ZrRhPt6 (P4/mmm) by r2SCAN => net moment 0.24 μB/atom
FeNi9Sb2 (P4/mmm) by r2SCAN => net moment 0.00 μB/atom
Ce₂GaRh₂ (C2/c, monoclinic) by r2SCAN => net moment 0.34 μB/atom
SbTiY (I4/mmm, tetragonal) by r2SCAN => net moment 0.00 μB/atom
Br₈InPu₂Rb (P2/m, monoclinic) by r2SCAN+rVV10 => net moment 0.00 μB/atom
Br₄GdLi (I4₁/a, tetragonal) by r2SCAN+rVV10 => net moment 1.17 μB/atom
F₈K₃Li₂V (P-3m1, trigonal) by r2SCAN+U => net moment 0.14 μB/atom
CaHf₃Se₈Ti (R-3m, rhombohedral) by r2SCAN+rVV10 => net moment 0.02 μB/atom
CoGe₂Pd (Pmc2₁, orthorhombic) by r2SCAN => net moment 0.00 μB/atom
Cu₆InNaO₈ (Pm-3, cubic) by r2SCAN+U => net moment 0.00 μB/atom
KFePaO5 (C2/c) by r2SCAN+U => net moment 0.00 μB/atom
Co₆Fe₅Ga (Immm, orthorhombic) by r2SCAN => net moment 2.07 μB/atom
RuSrY₃ (P6₃/mmc, hexagonal) by r2SCAN => net moment 0.18 μB/atom
Ni₁₅Sb₄V (P4/mmm, tetragonal) by r2SCAN => net moment 0.08 μB/atom
EuCrGeO5 (Pbam) by r2SCAN+U => net moment 0.00 μB/atom
La₃MnO₆ (Cmc2₁, orthorhombic) by r2SCAN+U => net moment 0.40 μB/atom
CoF₆InRb (C2/c, monoclinic) by r2SCAN+U => net moment 0.00 μB/atom
MnRu₂Zn (P4/mmm, tetragonal) by r2SCAN => net moment 0.00 μB/atom
Co₃Mo₂Rh₃ (Amm2, orthorhombic) by r2SCAN => net moment 0.00 μB/atom
skutterudite CaFe₄P₁₂ by r2SCAN => net moment 0.10 μB/atom
CaY2PuN4 (P2/m) by r2SCAN => net moment 0.50 μB/atom
As₂MnNa₃ (Ibam, orthorhombic) by r2SCAN => net moment 0.67 μB/atom
GaInSr₃ (Cmcm, orthorhombic) by r2SCAN => net moment 0.00 μB/atom
ScVO2Br2 (Pmm2) by r2SCAN+U+rVV10 => net moment 0.00 μB/atom